Q: What does r²SCAN give for NiIr2 [Immm, no. 71]?
A: The mean Ni on-site force constant is 143 N/m and the mean Ir on-site force constant is 258 N/m.

Task: estimate the r2SCAN+U result for La3FeO7 [Cmcm, no. 63].
Answer: mean La on-site force constant 177 N/m, mean Fe on-site force constant 323 N/m and mean O on-site force constant 132 N/m

Q: What does r²SCAN give for Ta4Ni2C [Fd-3m, no. 227]?
A: The mean Ta on-site force constant is 242 N/m, the mean Ni on-site force constant is 134 N/m and the mean C on-site force constant is 312 N/m.

Task: estimate the r2SCAN+U result for KMnPO3F3 [P2_1/c, no. 14].
Answer: mean K on-site force constant 38 N/m, mean Mn on-site force constant 377 N/m, mean P on-site force constant 1036 N/m, mean O on-site force constant 364 N/m and mean F on-site force constant 152 N/m

Q: What does r2SCAN+rVV10 give for ordered Sr0.5Ca0.5As [P-62m, no. 189]?
A: The mean Sr on-site force constant is 84 N/m, the mean Ca on-site force constant is 75 N/m and the mean As on-site force constant is 97 N/m.

Task: estimate the r²SCAN result for cadmium selenate (CdSeO4) [Pmn2_1, no. 31].
Answer: mean Cd on-site force constant 121 N/m, mean Se on-site force constant 926 N/m and mean O on-site force constant 261 N/m

Q: What does r²SCAN give for GdScS3 [Pnma, no. 62]?
A: The mean Gd on-site force constant is 111 N/m, the mean Sc on-site force constant is 144 N/m and the mean S on-site force constant is 112 N/m.

Q: What does r²SCAN give for BiCu3S4 [I-42m, no. 121]?
A: The mean Bi on-site force constant is 138 N/m, the mean Cu on-site force constant is 75 N/m and the mean S on-site force constant is 115 N/m.

Q: What does r²SCAN give for hexagonal gadolinium oxide [P-3m1, no. 164]?
A: The mean Gd on-site force constant is 234 N/m and the mean O on-site force constant is 153 N/m.

Task: estimate the r²SCAN result for monoclinic holmium oxide.
Answer: mean Ho on-site force constant 259 N/m and mean O on-site force constant 175 N/m

Q: What does r²SCAN give for cadmium selenite (CdSeO3) [Pnma, no. 62]?
A: The mean Cd on-site force constant is 116 N/m, the mean Se on-site force constant is 532 N/m and the mean O on-site force constant is 209 N/m.

Q: What does r2SCAN+U give for MnTi(BO3)2 [R-3]?
A: The mean Mn on-site force constant is 121 N/m, the mean Ti on-site force constant is 341 N/m, the mean B on-site force constant is 597 N/m and the mean O on-site force constant is 328 N/m.

Q: What does r²SCAN give for Cd2Si2As3P [C2]?
A: The mean Cd on-site force constant is 91 N/m, the mean Si on-site force constant is 209 N/m, the mean As on-site force constant is 171 N/m and the mean P on-site force constant is 181 N/m.

Q: What does r2SCAN+U give for Ba3NiRu2O9 [P63/mmc]?
A: The mean Ba on-site force constant is 94 N/m, the mean Ni on-site force constant is 155 N/m, the mean Ru on-site force constant is 564 N/m and the mean O on-site force constant is 174 N/m.

Q: What does r2SCAN+U give for MnAlSiO5 [Pnnm]?
A: The mean Mn on-site force constant is 375 N/m, the mean Al on-site force constant is 351 N/m, the mean Si on-site force constant is 718 N/m and the mean O on-site force constant is 322 N/m.

Task: estimate the r2SCAN+U result for NiTa2O6 [P42/mnm].
Answer: mean Ni on-site force constant 169 N/m, mean Ta on-site force constant 449 N/m and mean O on-site force constant 233 N/m

Q: What does r²SCAN give for SrAlSiH [P3m1, no. 156]?
A: The mean Sr on-site force constant is 73 N/m, the mean Al on-site force constant is 157 N/m, the mean Si on-site force constant is 135 N/m and the mean H on-site force constant is 63 N/m.

Task: estimate the r²SCAN result for CsCl-type LaTl [Pm-3m].
Answer: mean La on-site force constant 61 N/m and mean Tl on-site force constant 44 N/m

Q: What does r2SCAN+rVV10 give for Ag2ZnSiTe4 [I-4, no. 82]?
A: The mean Ag on-site force constant is 53 N/m, the mean Zn on-site force constant is 85 N/m, the mean Si on-site force constant is 175 N/m and the mean Te on-site force constant is 122 N/m.

Q: What does r²SCAN give for titanium pyroarsenate (TiAs2O7) [P2_1/c, no. 14]?
A: The mean Ti on-site force constant is 345 N/m, the mean As on-site force constant is 766 N/m and the mean O on-site force constant is 284 N/m.

Task: estimate the r²SCAN result for Ca3BiO6 [R-3, no. 148].
Answer: mean Ca on-site force constant 112 N/m, mean Bi on-site force constant 295 N/m and mean O on-site force constant 131 N/m

Task: estimate the r2SCAN+rVV10 result for matlockite-type BaBrF [P4/nmm].
Answer: mean Ba on-site force constant 95 N/m, mean Br on-site force constant 46 N/m and mean F on-site force constant 60 N/m

Q: What does r²SCAN give for Gd4B4O11F2 [C2/c]?
A: The mean Gd on-site force constant is 207 N/m, the mean B on-site force constant is 554 N/m, the mean O on-site force constant is 333 N/m and the mean F on-site force constant is 78 N/m.

Q: What does r²SCAN give for Pd4Se [P-42_1c, no. 114]?
A: The mean Pd on-site force constant is 100 N/m and the mean Se on-site force constant is 155 N/m.

Task: estimate the r2SCAN+rVV10 result for C8H16Au2N8Zn [C2/m].
Answer: mean Zn on-site force constant 129 N/m, mean Au on-site force constant 204 N/m, mean C on-site force constant 776 N/m, mean N on-site force constant 701 N/m and mean H on-site force constant 251 N/m

Q: What does r²SCAN give for Nb5Ga3 [I4/mcm]?
A: The mean Nb on-site force constant is 173 N/m and the mean Ga on-site force constant is 168 N/m.

Task: estimate the r²SCAN result for orthorhombic TiNiSi [Pnma].
Answer: mean Ti on-site force constant 182 N/m, mean Ni on-site force constant 174 N/m and mean Si on-site force constant 227 N/m

Q: What does r2SCAN+rVV10 give for RbAs [P2_12_12_1, no. 19]?
A: The mean Rb on-site force constant is 30 N/m and the mean As on-site force constant is 92 N/m.

Q: What does r2SCAN+U give for NaSrFeF6 [P2_12_12_1, no. 19]?
A: The mean Na on-site force constant is 65 N/m, the mean Sr on-site force constant is 124 N/m, the mean Fe on-site force constant is 353 N/m and the mean F on-site force constant is 105 N/m.

Q: What does r²SCAN give for ordered Ba0.75Sr2.25AlO4F [P422, no. 89]?
A: The mean Ba on-site force constant is 106 N/m, the mean Sr on-site force constant is 131 N/m, the mean Al on-site force constant is 446 N/m, the mean O on-site force constant is 173 N/m and the mean F on-site force constant is 76 N/m.

Task: estimate the r²SCAN result for InMo3Se3 [P6_3/m, no. 176].
Answer: mean In on-site force constant 9 N/m, mean Mo on-site force constant 302 N/m and mean Se on-site force constant 105 N/m

Task: estimate the r²SCAN result for IrO(PO4) [C2/c, no. 15].
Answer: mean Ir on-site force constant 701 N/m, mean P on-site force constant 847 N/m and mean O on-site force constant 326 N/m